Simulation summary

AlSnN2Br [I-4m2, tetragonal] by r2SCAN meta-GGA => mean electron mass 0.13 m_e
Cu4Mn2SiGeS8 [Pm, monoclinic] by DFT-LDA => mean electron mass 1.36 m_e
Hf2SnS6 [C2/m, monoclinic], 2D form, 2 layers by r2SCAN+D3(BJ) => mean electron mass 0.46 m_e
HfZrTi2O8 [C222, orthorhombic] by DFT (PBEsol) => mean electron mass 0.74 m_e
SiGe3N4O2 [P1, triclinic] by DFT (PBE) => mean electron mass 0.38 m_e
HfZrSiGeO8 [I-4m2, tetragonal] by DFT (PBE) => mean electron mass 0.76 m_e
ScInN2 [P4/mmm, tetragonal] by r2SCAN meta-GGA => mean electron mass 0.14 m_e
Janus SnSSe, 2D form, 2 layers by rev-vdW-DF2 => mean electron mass 0.34 m_e
In4Ga2Se3S3 [Cm, monoclinic] by DFT-LDA => mean electron mass 0.23 m_e
MoW3Se2Te6 [Pmm2] by GLLB-SC => mean electron mass 0.59 m_e
Al4P2AsSb [Cm] by PBE+D4 (remark: doubtful) => mean electron mass 0.34 m_e
Fe2TeS3 [Pm, monoclinic] by DFT (PBE) (remark: doubtful: the gap is so narrow that the bands may be inverted) => mean electron mass 2.04 m_e